Computed values

magnesium and silicon co-doped zinc blende Al0.67Sc0.33N, 8.33 at.% Mg and 8.33 at.% Si on the cation sublattice, no applied stress, one SQS realization with cell contents Al24Sc16Si4Mg4N48 by r2SCAN+rVV10 (remark: the same calculation in HSE06 missed its lab check) → computed electronic band gap (counting any defect levels) 2.7 eV
beta-Si3N4 (P6_3/m), V_N–B_Si pair, N site, CN = 3 (Si), d_avg = 1.73 Å, M = 0 μB (q = +2), 1 μB (q = +1) by HISS (remark: one charge is never the lowest (negative U); from an extrapolated curve; such barriers missed their lab check, and real ones can be far lower) → classical e⁻ capture barrier (CCD curve crossing, q_initial = +2) 0.71 eV